DFT results

Within PBEsol, Co8BC3 (space group C2/m) (remark: doubtful: it relaxed to a cell whose proportions differ from the given one's by over 8%) is found to have an energy of mixing from Co2C and Co2B in the Pnnm structure of 15.38 meV/atom, a Poisson's ratio (Hill average) of 0.334, a longitudinal speed of sound in a polycrystal of 7.193 km/s, a transverse speed of sound in a polycrystal of 3.588 km/s and an elastic Debye temperature of 578.9 K.